Relaxed structures from a DFT study of the reaction Na-O + NH3 → Na-NH2 + H-O of one molecule with one Na-O bond in amorphous Na2Si2O5

They can include metastable forms, forms that only their symmetry keeps from distorting, and reference structures, such as a clean host or a free molecule. Many lattices were held, and may come from another functional. Learned potentials proposed many of the starting structures, and made any amorphous part.

A cell of the film with the gas or its products, at a minimum along the reaction's path (3 H, 1 N, 24 Na, 60 O and 24 Si atoms), relaxed in r2SCAN+rVV10:
112
Lattice="11.727 -0.1606 0.0429 -0.1636 11.0935 -0.3904 0.0427 -0.3998 11.1736" pbc="T T T"
Si 5.866 8.554 -0.228
O 5.558 1.433 -0.003
H 9.512 10.432 -0.025
O 4.333 8.376 0.191
Na 0.224 10.567 0.304
O 6.266 5.573 0.462
Na 0.743 6.953 0.6
Na 9.64 7.484 0.857
H 8.282 9.708 0.868
N 9.114 10.301 0.926
Na 8.143 1.321 0.976
O 6.827 8.372 1.096
Na 10.973 2.716 1.156
O 1.153 1.625 1.28
Na 7.801 4.199 1.441
Na 2.067 4.509 1.432
H 9.822 9.8 1.483
O 2.731 6.716 1.624
Si 3.588 8.033 1.603
Si 5.307 1.669 1.685
O 11.618 4.874 1.799
O 11.409 8.566 1.811
O 3.707 1.26 1.854
O 5.58 3.225 1.874
Na 4.765 5.356 2.039
O 2.784 9.42 1.957
O 6.344 0.735 2.441
Si 2.206 1.588 2.467
O 9.364 6.051 2.686
O 4.794 7.922 2.726
Si 6.409 8.183 2.699
O 9.192 2.23 2.987
Si 10.884 5.432 3.067
O 6.893 6.679 3.235
O 2.256 3.002 3.273
Na 8.366 0.081 3.423
Si 11.451 8.354 3.391
Si 2.278 10.014 3.365
O 1.806 0.384 3.531
O 6.943 9.347 3.606
O 11.609 6.716 3.791
Si 8.226 6.003 3.896
O 7.926 4.363 3.967
O 1.186 9.021 4.03
Na 5.954 3.378 4.149
O 3.978 4.844 4.06
Si 9.199 3.278 4.159
O 10.509 4.291 4.229
O 10.353 9.069 4.29
Na 5.539 0.145 4.385
Si 3.265 3.488 4.521
O 3.455 10.148 4.468
Na 2.148 6.64 4.625
O 4.214 2.263 4.943
Na 5.17 6.43 4.978
Na 8.398 8.88 5.188
O 8.619 6.592 5.297
Na -0.007 10.52 5.537
O 9.034 2.692 5.697
O 2.255 3.874 5.764
O 3.865 7.915 5.917
Si 3.848 9.481 5.922
Na 10.708 7.406 6.125
O 5.252 10.322 6.172
O 7.638 0.584 6.501
O 0.63 5.935 6.508
Na 10.101 4.802 6.649
Si 8.126 2.09 6.924
Si 1.336 4.575 6.875
O 5.58 5.421 6.925
Na 3.806 1.4 6.951
O 6.785 3.004 7.011
O 2.834 10.188 7.024
Si 6.644 10.543 7.01
O 7.47 9.223 7.212
O 0.235 3.389 7.257
Na 7.352 6.915 7.254
O 11.404 9.088 7.487
O 0.128 0.727 7.821
Si 5.873 4.131 7.773
Na 3.89 6.686 7.848
O 9.464 6.682 8.021
O 2.304 4.807 8.232
O 8.985 2.038 8.285
Si 0.484 2.212 8.346
O 4.513 3.313 8.309
Na 0.668 7.324 8.408
Si 11.566 10.305 8.502
Na 9.202 8.862 8.592
Si 2.681 9.723 8.622
O 2.114 2.241 8.657
O 6.358 0.255 8.767
O 2.69 8.184 8.858
Si 3.043 3.586 9.047
O 9.856 4.33 8.967
O 6.713 4.524 9.129
O 1.345 10.484 9.211
Si 9.817 5.923 9.38
O 3.866 10.597 9.392
Si 9.69 2.83 9.568
O 11.284 2.329 9.69
O 10.496 10.4 9.671
O 6.307 7.095 9.766
Si 5.579 -0.189 10.118
O 11.063 6.492 10.183
Si 6.953 5.654 10.297
O 6.2 9.628 10.343
O 8.537 5.976 10.454
O 3.195 3.632 10.609
Na 2.643 1.201 10.757
Na 5.437 3.28 10.795
O 8.989 2.644 10.969

A cell of the film with the gas or its products, at a minimum along the reaction's path (3 H, 1 N, 24 Na, 60 O and 24 Si atoms), relaxed in r2SCAN+rVV10:
112
Lattice="11.727 -0.1606 0.0429 -0.1636 11.0935 -0.3904 0.0427 -0.3998 11.1736" pbc="T T T"
Si 5.861 8.525 -0.181
O 5.552 1.433 0.027
O 4.328 8.286 0.208
O 6.286 5.528 0.469
Na 11.568 10.319 0.451
Na 0.74 6.895 0.605
N 9.186 10.281 0.74
H 8.246 9.876 0.782
Na 8.122 1.21 0.924
Na 9.588 7.708 0.885
O 6.8 8.351 1.147
O 1.067 1.531 1.341
Na 10.899 2.651 1.397
Na 7.807 4.139 1.46
Na 2.075 4.494 1.511
Si 3.583 7.993 1.635
H 9.633 9.882 1.578
Si 5.264 1.657 1.71
O 2.718 6.684 1.676
O 11.61 4.817 1.829
O 11.523 8.452 1.812
O 3.655 1.25 1.85
O 5.535 3.213 1.901
O 2.826 9.403 1.982
Na 4.8 5.358 2.077
O 6.293 0.714 2.463
Si 2.157 1.526 2.499
O 9.361 6.033 2.704
Si 6.397 8.165 2.746
O 4.784 7.878 2.766
O 9.157 2.202 3.037
Si 10.873 5.402 3.083
Na 8.343 0.003 3.316
O 2.209 2.941 3.315
O 6.885 6.658 3.27
Si 11.486 8.285 3.383
Si 2.297 9.962 3.392
O 1.796 0.329 3.588
O 6.92 9.322 3.668
O 11.611 6.659 3.833
Si 8.227 5.991 3.916
O 7.909 4.352 3.994
O 3.952 4.803 4.057
O 1.212 8.959 4.053
Si 9.173 3.264 4.196
Na 5.942 3.352 4.152
O 10.353 9.027 4.22
O 10.493 4.261 4.25
Na 5.549 0.119 4.418
Si 3.247 3.448 4.533
O 3.47 10.115 4.497
Na 2.145 6.667 4.623
O 4.206 2.232 4.96
Na 5.143 6.393 4.996
Na 8.431 8.89 5.233
Na -0.032 10.638 5.24
O 8.625 6.577 5.319
O 9.016 2.696 5.74
O 2.269 3.855 5.798
Si 3.878 9.46 5.948
O 3.871 7.895 5.963
Na 10.684 7.387 6.1
O 5.298 10.278 6.175
O 0.664 5.966 6.51
O 7.65 0.578 6.581
Na 10.112 4.811 6.697
Si 1.361 4.609 6.88
Na 3.902 1.403 6.997
Si 8.101 2.101 6.958
O 6.745 2.992 7.027
O 5.577 5.436 6.969
O 2.908 10.202 7.068
Si 6.653 10.521 7.063
O 0.226 3.451 7.262
Na 7.376 6.918 7.261
O 11.535 9.067 7.252
O 7.502 9.223 7.305
O 0.242 0.765 7.57
Si 5.886 4.148 7.812
Na 3.893 6.706 7.901
O 9.456 6.671 8.081
Si -0.054 10.482 8.122
Si 0.524 2.214 8.25
O 8.958 2.117 8.32
O 2.313 4.822 8.252
O 4.532 3.345 8.386
Na 0.677 7.343 8.385
O 2.131 2.247 8.619
Si 2.676 9.738 8.647
O 6.288 0.228 8.799
O 2.671 8.205 8.903
Na 8.917 8.803 9.044
Si 3.035 3.594 9.071
O 10.016 4.343 9.093
O 6.786 4.529 9.133
O 1.273 10.506 9.112
O 10.39 10.486 9.175
Si 9.864 5.95 9.447
O 3.792 10.626 9.487
O 11.285 2.15 9.599
Si 9.742 2.831 9.595
O 6.374 7.093 9.811
H 10.44 0.226 10.04
Si 5.526 -0.199 10.166
O 11.087 6.617 10.199
Si 7.004 5.638 10.331
O 6.137 9.605 10.373
O 8.587 5.949 10.525
O 3.127 3.605 10.638
Na 2.525 1.202 10.796
Na 5.382 3.278 10.828
O 9.088 2.558 11.004

A cell of the film after the reaction (3 H, 1 N, 24 Na, 60 O and 24 Si atoms), relaxed in r2SCAN+rVV10:
112
Lattice="11.727 -0.1606 0.0429 -0.1636 11.0935 -0.3904 0.0427 -0.3998 11.1736" pbc="T T T"
Si 5.908 8.502 -0.254
H 9.047 10.693 -0.315
O 5.53 1.436 0.014
O 4.38 8.283 0.184
O 6.179 5.534 0.335
Na 0.729 6.947 0.64
N 9.095 10.318 0.633
Na 11.479 10.374 0.617
H 8.126 10.034 0.807
Na 9.549 7.885 0.9
O 6.883 8.252 1.038
Na 8.148 1.377 1.348
Na 7.851 4.355 1.348
O 1.045 1.543 1.369
Na 10.966 2.734 1.479
Na 2.15 4.572 1.517
Si 3.665 8.062 1.634
Si 5.261 1.679 1.695
O 3.629 1.382 1.833
O 2.759 6.781 1.753
O 5.637 3.217 1.877
O -0.032 5.052 1.863
O 11.541 8.474 1.871
Na 4.867 5.359 2.022
O 2.914 9.481 1.97
O 6.211 0.687 2.47
Si 2.144 1.598 2.518
Si 6.537 8.068 2.64
O 9.407 6.042 2.745
O 4.904 7.979 2.738
Na 9.077 10.642 2.966
O 9.371 2.06 3.203
Si 10.922 5.444 3.155
O 6.899 6.52 3.159
O 2.155 3.013 3.328
Si 11.55 8.326 3.44
Si 2.38 10.026 3.385
O 7.245 9.161 3.519
O 1.846 0.379 3.607
O 7.964 4.253 3.944
O 3.983 4.859 3.92
Si 8.229 5.906 3.905
O 11.634 6.712 3.929
Na 5.756 10.802 3.918
O 1.303 9.006 4.054
Na 5.866 3.261 4.2
Si 9.261 3.222 4.256
O 10.531 4.288 4.298
Na 2.309 6.634 4.335
O 10.435 9.119 4.273
Si 3.131 3.655 4.541
O 3.576 10.177 4.47
Na 5.223 6.371 4.939
O 3.971 2.504 5.244
O 8.536 6.52 5.322
Na 8.49 8.819 5.285
Na 0.12 10.631 5.319
O 2.053 4.457 5.517
O 9.067 2.754 5.83
O 3.959 7.904 5.87
Si 3.963 9.469 5.904
O 5.405 10.258 6.141
Na 10.647 7.364 6.155
O 7.763 0.569 6.638
Na 9.982 4.834 6.786
O 0.361 6.007 6.835
Si 1.245 4.72 6.876
O 5.561 5.384 6.898
Si 8.137 2.113 7.007
O 6.726 2.926 7.008
O 2.982 10.18 7.032
Na 4.08 1.35 7.07
O 0.315 3.365 7.143
Si 6.728 10.52 7.084
Na 7.293 6.919 7.312
O 7.566 9.217 7.323
O 11.361 9.062 7.4
O 0.275 0.728 7.6
Si 5.893 4.121 7.768
Na 3.852 6.645 7.752
O 9.336 6.64 8.148
Si 0.58 2.202 8.214
O 2.336 4.788 8.157
Si -0.035 10.491 8.202
O 8.949 2.197 8.396
O 4.566 3.349 8.428
Na 0.667 7.418 8.523
O 2.176 2.224 8.611
Si 2.75 9.703 8.612
O 6.306 0.231 8.788
O 2.743 8.167 8.838
Na 9.188 8.81 8.83
Si 3.041 3.6 9.041
O 6.859 4.541 9.03
O 1.347 10.45 9.088
O 10.132 4.383 9.172
Si 9.836 5.975 9.511
O 3.835 10.601 9.465
O 11.335 2.172 9.561
Si 9.801 2.875 9.648
O 10.677 -0.46 9.744
O 6.401 7.093 9.711
H 10.652 0.474 10.016
Si 5.561 -0.202 10.166
Si 6.995 5.633 10.25
O 11.004 6.75 10.256
O 6.167 9.6 10.355
O 3.09 3.657 10.611
O 8.568 5.865 10.6
Na 2.531 1.187 10.808
Na 5.363 3.256 10.788
O 9.2 2.588 11.081

A cell of the film after the gas was taken out (24 Na, 60 O and 24 Si atoms), relaxed in r2SCAN+rVV10:
108
Lattice="11.727 -0.1606 0.0429 -0.1636 11.0935 -0.3904 0.0427 -0.3998 11.1736" pbc="T T T"
Si 5.974 8.619 -0.22
O 5.546 1.448 -0.033
O 4.432 8.479 0.186
O 6.201 5.606 0.44
Na 0.114 10.584 0.423
Na 0.722 7.004 0.639
Na 8.177 1.206 0.782
Na 9.566 7.588 0.896
Na 11.032 2.748 1.069
O 6.937 8.424 1.102
O 1.2 1.639 1.264
Na 7.798 4.203 1.361
Na 2.082 4.525 1.378
O 2.799 6.737 1.516
Si 3.645 8.06 1.558
Si 5.35 1.666 1.663
O 11.645 4.877 1.775
O 3.76 1.245 1.899
O 5.614 3.22 1.862
O 11.348 8.583 1.867
Na 4.761 5.364 2.02
O 2.8 9.41 1.958
O 6.41 0.716 2.38
Si 2.239 1.597 2.462
O 9.402 6.068 2.694
O 4.846 7.939 2.69
Si 6.464 8.191 2.685
O 9.248 2.136 2.955
Si 10.913 5.419 3.051
O 6.938 6.686 3.221
O 2.282 3.02 3.25
Si 11.435 8.331 3.437
Si 2.267 10.01 3.354
O 1.811 0.385 3.505
Na 8.339 0.101 3.567
O 6.962 9.345 3.63
O -0.074 6.845 3.751
O 7.948 4.311 3.86
Si 8.247 5.957 3.878
O 4.023 4.87 4.015
O 1.182 9.023 4.034
Si 9.222 3.229 4.092
Na 5.92 3.405 4.155
O 10.522 4.25 4.178
Na 5.522 0.053 4.295
O 10.363 8.991 4.409
Si 3.233 3.571 4.515
O 3.43 10.155 4.472
Na 2.141 6.604 4.654
Na 5.19 6.459 4.952
O 4.135 2.36 5.056
Na 8.38 8.788 5.219
O 8.595 6.485 5.32
O 9.015 2.676 5.638
O 2.146 4.161 5.607
Na 0.051 10.402 5.659
O 3.849 7.912 5.901
Si 3.824 9.478 5.92
Na 10.633 7.408 6.244
O 5.23 10.328 6.152
O 7.614 0.601 6.468
Na 9.976 4.843 6.651
O 0.449 5.929 6.654
Si 8.127 2.102 6.887
Si 1.248 4.591 6.864
O 5.559 5.433 6.907
Na 3.911 1.356 7.003
O 6.8 3.033 7
O 2.816 10.164 7.043
Si 6.627 10.56 6.981
O 0.268 3.29 7.177
O 7.455 9.247 7.208
Na 7.288 6.947 7.295
O 11.351 9.05 7.627
Si 5.869 4.149 7.759
Na 3.834 6.651 7.805
O 0.115 0.667 7.878
O 9.342 6.714 8.119
O 9.012 2.054 8.233
O 2.277 4.762 8.188
Si 0.505 2.165 8.32
O 4.522 3.317 8.3
Na 0.652 7.308 8.494
O 2.138 2.194 8.622
Si 2.671 9.69 8.644
Si 11.537 10.285 8.617
O 6.325 0.288 8.728
Na 9.136 8.911 8.695
O 2.686 8.15 8.864
Si 3.033 3.561 9.012
O 9.882 4.348 8.952
O 6.702 4.562 9.114
O 1.35 10.453 9.265
Si 9.788 5.926 9.432
O 3.887 10.548 9.393
Si 9.715 2.837 9.526
O 11.313 2.349 9.656
O 6.414 7.154 9.777
O 10.481 10.432 9.796
Si 5.589 -0.183 10.095
O 11.025 6.518 10.229
Si 6.953 5.668 10.303
O 6.301 9.691 10.326
O 3.172 3.61 10.575
O 8.543 5.871 10.55
Na 2.664 1.177 10.743
Na 5.402 3.302 10.784
O 9.006 2.614 10.92

A cell of the film with the gas or its products, at a minimum along the reaction's path (3 H, 1 N, 24 Na, 60 O and 24 Si atoms), relaxed in r2SCAN+rVV10:
112
Lattice="11.727 -0.1606 0.0429 -0.1636 11.0935 -0.3904 0.0427 -0.3998 11.1736" pbc="T T T"
Si 5.885 8.472 -0.252
O 5.464 1.378 -0.002
O 4.347 8.236 0.135
Na 0.007 10.418 0.151
O 6.219 5.363 0.343
Na 0.612 7.027 0.637
Na 9.434 7.723 0.961
O 6.844 8.262 1.065
Na 10.912 2.877 1.298
Na 7.693 3.827 1.371
O 0.783 1.448 1.481
Na 2.128 4.642 1.468
O 3.402 1.47 1.607
Si 3.595 8.063 1.567
Si 5.081 1.549 1.661
O 2.599 6.852 1.671
H 7.447 -0.059 1.922
N 8.488 -0.121 1.914
O -0.061 5.137 1.872
O 11.391 8.693 1.852
O 2.939 9.539 1.88
O 5.561 3.041 1.964
Na 4.94 5.294 2.029
H 8.462 10.193 2.176
O 5.704 0.342 2.439
H 8.753 0.734 2.429
Si 2.023 1.614 2.475
O 9.373 6.12 2.719
O 4.793 7.86 2.687
Si 6.422 8.025 2.657
O 6.818 6.467 3.125
O 9.617 2.205 3.171
Si 10.887 5.546 3.153
Na 10.896 0.282 3.318
O 2.061 3.035 3.267
Si 2.463 10.064 3.321
Si 11.57 8.467 3.42
O 1.872 0.4 3.6
O 7.062 9.067 3.626
O 3.9 4.884 3.849
O 7.974 4.258 3.893
Si 8.183 5.928 3.856
O 11.586 6.851 3.873
O 1.404 8.989 3.936
Na 5.795 3.315 4.247
Si 9.322 3.312 4.242
Na 2.284 6.656 4.195
O 10.62 9.355 4.348
Na 6.065 -0.2 4.435
O 10.519 4.451 4.355
O 3.627 10.197 4.439
Si 3.039 3.689 4.479
Na 5.161 6.384 4.922
O 3.869 2.551 5.21
Na 8.578 9.001 5.163
O 8.497 6.573 5.26
O 1.957 4.518 5.423
Na 0.548 10.279 5.703
O 9.06 2.774 5.776
O 3.991 7.948 5.893
Si 3.925 9.508 5.905
Na 10.603 7.377 6.17
O 5.286 10.384 6.281
O 7.718 0.593 6.587
Si 1.17 4.683 6.815
Na 9.901 4.856 6.771
O 0.266 5.958 6.841
O 5.523 5.369 6.866
O 2.78 10.157 6.933
Na 3.958 1.358 7.011
Si 8.142 2.127 6.957
O 6.728 2.941 6.968
O 0.307 3.276 7.04
Si 6.716 10.554 7.082
Na 7.237 6.951 7.215
O 7.536 9.226 7.217
O 11.355 9.024 7.512
O 0.13 0.663 7.705
Si 5.872 4.114 7.743
Na 3.808 6.646 7.737
O 2.294 4.745 8.071
O 9.256 6.626 8.111
Si 0.546 2.151 8.172
O 9.002 2.191 8.319
O 4.544 3.331 8.394
Si 11.502 10.303 8.44
O 2.167 2.169 8.508
Na 0.639 7.37 8.508
Na 9.212 8.769 8.623
Si 2.645 9.722 8.556
O 2.678 8.186 8.803
O 6.468 0.238 8.869
Si 2.995 3.561 8.962
O 6.841 4.515 9.002
O 10.117 4.416 9.123
O 1.289 10.465 9.157
O 3.849 10.607 9.263
Si 9.782 5.992 9.478
O 11.411 2.294 9.554
Si 9.849 2.887 9.576
O 10.401 10.472 9.571
O 6.368 7.018 9.758
Si 5.535 -0.234 10.124
O 10.918 6.813 10.239
Si 6.985 5.551 10.265
O 6.14 9.559 10.318
O 2.995 3.624 10.536
O 8.547 5.853 10.587
Na 2.28 1.258 10.756
Na 5.243 3.176 10.782
Na 8.757 0.318 10.854
O 9.18 2.568 10.969

A cell of the film with the gas or its products, at a minimum along the reaction's path (3 H, 1 N, 24 Na, 60 O and 24 Si atoms), relaxed in r2SCAN+rVV10:
112
Lattice="11.727 -0.1606 0.0429 -0.1636 11.0935 -0.3904 0.0427 -0.3998 11.1736" pbc="T T T"
Si 5.725 8.328 -0.21
O 5.566 1.315 0.08
O 4.225 7.953 0.231
Na 11.203 10.465 0.309
O 6.441 5.161 0.408
Na 0.545 7.058 0.651
Na 9.383 8.113 0.904
N 8.797 10.593 0.925
O 6.698 8.235 1.107
H 7.923 10.172 1.257
Na 10.871 2.807 1.407
O 0.824 1.523 1.456
Na 7.845 3.587 1.508
Na 2.106 4.638 1.475
H 8.804 0.481 1.592
O 3.421 1.534 1.586
Si 5.06 1.508 1.667
Si 3.528 7.931 1.698
O 11.644 4.935 1.867
O 2.431 6.839 1.89
O 11.448 8.681 1.855
O 3.068 9.514 1.946
H 4.577 10.511 1.909
Na 5.158 5.148 2.089
O 5.781 2.783 2.228
O 5.434 0.098 2.418
Si 2.019 1.631 2.485
O 9.379 6.112 2.708
Si 6.368 8.03 2.722
O 4.748 7.746 2.79
Si 10.891 5.528 3.109
O 9.421 2.193 3.163
O 6.845 6.509 3.197
O 2.108 3.032 3.309
Na 10.022 -0.063 3.406
Si 11.581 8.437 3.411
Si 2.486 10.048 3.366
O 1.972 0.401 3.583
O 6.941 9.151 3.646
O 4.021 4.808 3.85
O 11.615 6.811 3.846
Si 8.229 5.96 3.881
O 7.979 4.305 3.987
O 1.407 9.002 3.965
Si 9.309 3.312 4.255
O 10.549 4.407 4.307
Na 2.2 6.61 4.315
O 10.583 9.256 4.358
O 3.695 10.173 4.443
Na 6.128 -0.017 4.505
Na 5.897 3.411 4.475
Si 3.14 3.637 4.493
Na 5.133 6.392 4.95
O 3.96 2.472 5.202
Na 8.525 8.929 5.15
O 8.581 6.624 5.263
O 2.129 4.496 5.486
Na 0.476 10.424 5.566
O 9.14 2.77 5.804
Si 4.001 9.548 5.936
O 4.115 7.994 5.998
Na 10.681 7.439 6.15
O 5.344 10.466 6.329
O 7.814 0.594 6.672
Si 1.327 4.782 6.847
Na 10.115 4.864 6.766
O 0.481 6.096 6.785
O 5.617 5.365 6.874
O 2.824 10.226 6.897
Si 8.232 2.144 6.999
O 6.801 2.934 6.975
Na 3.953 1.366 7.065
O 0.367 3.444 7.086
Si 6.785 10.543 7.129
Na 7.342 6.918 7.196
O 7.568 9.193 7.226
O 11.451 9.122 7.42
O 0.207 0.794 7.595
Si 5.963 4.116 7.759
Na 4 6.76 7.9
Si 0.612 2.254 8.147
O 2.421 4.837 8.128
O 9.363 6.644 8.055
Si 11.559 10.419 8.328
O 9.079 2.253 8.36
O 4.629 3.338 8.399
O 2.231 2.262 8.494
Na 0.746 7.514 8.501
Si 2.682 9.866 8.529
Na 9.326 8.805 8.619
O 2.814 8.35 8.857
O 6.6 0.156 8.983
Si 3.092 3.611 8.987
O 6.932 4.477 9.028
O 1.316 10.595 9.079
O 10.199 4.486 9.189
Si 9.848 6.077 9.467
O 4.017 -0.237 9.576
O 11.504 2.354 9.552
Si 9.946 2.948 9.616
O 10.573 -0.456 9.769
O 6.245 6.861 9.838
Si 5.524 -0.26 10.142
O 10.966 6.948 10.19
Si 7.071 5.485 10.322
O 5.815 9.409 10.333
Na 8.698 0.396 10.508
O 8.585 6.003 10.55
O 3.13 3.644 10.563
Na 2.162 1.336 10.746
Na 5.394 3.103 10.669
O 9.262 2.59 10.987

A cell of the film after the gas was taken out (24 Na, 60 O and 24 Si atoms), relaxed in r2SCAN+rVV10:
108
Lattice="11.727 -0.1606 0.0429 -0.1636 11.0935 -0.3904 0.0427 -0.3998 11.1736" pbc="T T T"
Si 5.943 8.51 -0.234
O 5.448 1.396 -0.007
O 4.397 8.299 0.134
Na 0.085 10.421 0.187
O 6.232 5.388 0.36
Na 0.638 7.027 0.638
Na 9.461 7.634 0.974
O 6.902 8.3 1.082
Na 10.875 2.848 1.31
Na 7.682 3.778 1.378
O 0.776 1.452 1.483
Na 2.14 4.636 1.465
O 3.386 1.484 1.606
O 2.652 6.859 1.636
Si 3.63 8.088 1.555
Si 5.07 1.568 1.669
O -0.057 5.127 1.848
O 5.524 3.076 1.94
O 11.362 8.693 1.87
O 2.932 9.543 1.878
Na 4.94 5.332 2.032
O 5.702 0.387 2.466
Si 2.009 1.616 2.484
O 9.381 6.1 2.721
O 4.824 7.895 2.679
Si 6.455 8.067 2.671
O 9.53 2.16 3.145
Si 10.894 5.517 3.141
O 6.836 6.498 3.132
O 2.054 3.038 3.276
Si 2.464 10.068 3.324
Na 10.663 0.216 3.417
Si 11.571 8.446 3.433
O 1.874 0.4 3.609
O 7.073 9.094 3.664
O 3.896 4.893 3.846
O 7.959 4.257 3.893
Si 8.188 5.923 3.857
O 11.603 6.821 3.861
O 1.407 8.98 3.929
Na 5.786 3.297 4.209
Si 9.295 3.28 4.215
Na 2.298 6.657 4.184
O 10.517 4.401 4.317
Na 6.101 -0.171 4.433
O 10.626 9.302 4.397
Si 3.034 3.7 4.48
O 3.623 10.195 4.45
Na 5.175 6.383 4.92
O 3.864 2.572 5.226
Na 8.57 8.967 5.185
O 8.514 6.555 5.266
O 1.95 4.54 5.414
Na 0.562 10.251 5.729
O 9.058 2.764 5.768
O 4 7.945 5.898
Si 3.924 9.505 5.912
Na 10.612 7.389 6.17
O 5.278 10.388 6.301
O 7.713 0.59 6.588
Na 9.86 4.888 6.717
Si 1.156 4.671 6.805
O 0.238 5.937 6.844
O 5.529 5.373 6.871
O 2.773 10.141 6.947
Na 3.95 1.357 7.005
Si 8.146 2.123 6.953
O 6.74 2.945 6.989
O 0.323 3.245 7.016
Si 6.712 10.556 7.087
Na 7.231 6.955 7.233
O 7.538 9.235 7.243
O 11.351 9.013 7.558
O 0.132 0.644 7.729
Na 3.801 6.635 7.736
Si 5.872 4.118 7.75
O 2.282 4.734 8.06
O 9.254 6.635 8.111
Si 0.557 2.14 8.166
O 9.009 2.155 8.324
O 4.541 3.333 8.391
O 2.176 2.156 8.507
Na 0.64 7.341 8.509
Si 11.501 10.298 8.479
Na 9.226 8.755 8.635
Si 2.645 9.703 8.57
O 2.664 8.166 8.814
O 6.488 0.251 8.883
Si 2.992 3.558 8.954
O 6.828 4.526 9.016
O 10.117 4.415 9.068
O 1.294 10.457 9.187
O 3.873 10.562 9.266
O 11.425 2.302 9.546
Si 9.792 5.984 9.463
Si 9.869 2.9 9.556
O 10.386 10.481 9.605
O 6.419 7.048 9.778
Si 5.542 -0.229 10.139
O 10.932 6.787 10.237
Si 6.999 5.561 10.277
O 6.211 9.598 10.333
Na 8.586 0.458 10.439
O 2.984 3.632 10.527
O 8.57 5.822 10.581
Na 2.257 1.287 10.776
Na 5.22 3.212 10.801
O 9.181 2.584 10.941

A cell of the film with the gas or its products, at a minimum along the reaction's path (3 H, 1 N, 24 Na, 60 O and 24 Si atoms), relaxed in r2SCAN+rVV10:
112
Lattice="12.013 0.8759 -0.0353 0.8504 10.7735 -0.0115 -0.0292 -0.0181 11.2346" pbc="T T T"
Na 11.519 1.917 -0.027
Na 9.238 3.991 0.044
O 3.463 4.149 0.145
O 9.013 8.201 0.121
Na 7.54 1.52 0.22
O 0.57 3.037 0.22
Na 4.159 6.507 0.424
O 2.903 8.488 0.386
O 7.356 10.19 0.388
O 4.763 10.259 0.384
O 11.263 6.819 0.459
Na 7.52 5.942 0.866
O 7.146 3.636 0.992
Si 8.267 9.133 1.185
Na 1.219 7.051 1.255
Si 3.888 9.363 1.373
Si 3.37 4.298 1.734
Si 0.728 3.163 1.786
O 9.466 5.616 2.034
Si 10.877 6.303 2.005
O 9.288 10.085 2.015
O 7.403 8.137 2.136
O 2.865 5.751 2.179
O 4.799 8.286 2.175
O 2.304 3.072 2.295
O 2.925 10.259 2.323
O 6.14 1.656 2.413
O 11.868 2.774 2.379
Si 6.401 3.338 2.381
O 4.86 3.962 2.397
O 12.123 5.367 2.467
O 11.035 7.688 2.855
O 0.864 8.676 2.928
O 9.846 1.263 3.03
Si 6.128 8.45 3.154
O 6.232 10.066 3.398
Si 9.74 10.783 3.396
Si 11.174 2.021 3.612
Si 2.038 9.668 3.59
Si 6.031 0.728 3.717
O 7.161 3.765 3.721
Si 11.785 8.713 3.857
H 3.95 4.214 4.132
O 0.272 0.122 4.238
Na 8.879 5.187 4.178
O 10.576 9.769 4.334
O 8.437 11.277 4.255
Na 2.792 2.161 4.435
Na 2.693 6.622 4.386
O 6.145 7.541 4.442
O 2.98 9.015 4.658
O 5.082 1.429 4.836
O 10.57 3.015 4.76
Na 5.831 5.201 4.84
H 2.632 4.407 5.017
N 3.656 4.388 5.091
O 12.541 8.173 5.096
Na 8.264 2.559 5.406
O 0.929 2.918 5.652
Si 11.31 4.071 5.804
O 10.647 5.49 5.763
Na 4.564 8.135 6.047
Na 1.552 9.171 6.415
Si 5.246 1.624 6.455
Na 7.43 7.417 6.464
Na 12.431 6.748 6.631
O 6.264 2.851 6.661
O 7.642 5.076 6.662
Na 10.032 10.024 6.731
O 2.764 6.959 6.853
O 6.74 10.999 6.926
O 3.854 1.747 7.213
Si 1.019 2.229 7.234
O 1.168 0.659 7.262
O 9.137 1.511 7.288
Na 3.536 4.637 7.258
O 11.395 3.538 7.401
H 3.189 2.436 7.644
Si 6.853 4.064 7.597
O 8.246 9.096 7.839
O 5.695 7.286 7.892
O 11.921 9.7 7.863
Na 9.591 5.033 8.024
O 2.029 3.128 8.11
Na 11.201 1.172 8.269
Si 7.41 10.361 8.274
O 5.552 4.665 8.395
Si 2.637 7.118 8.403
Na 3.793 10.798 8.476
Si 8.566 1.859 8.736
O 7.8 3.358 8.73
O 1.121 6.618 8.899
Si 5.314 6.22 8.998
O 2.78 8.664 8.981
O 7.382 0.746 9.105
Si 12.01 8.727 9.088
O 3.646 6.154 9.245
O 6.146 10.004 9.324
O 10.655 7.927 9.398
Na 7.478 7.767 9.474
O 9.56 1.94 10.005
Na 1.643 4.391 10.014
O 9.168 5.894 10.102
O 5.988 6.335 10.438
Si 2.092 9.258 10.37
O 12.594 9.482 10.448
O 2.174 10.823 10.389
Na 5.506 3.696 10.593
Si 10.017 7.104 10.639
O 5.081 1.544 10.68
Si 6.039 10.768 10.791
Na 2.764 1.863 11.173
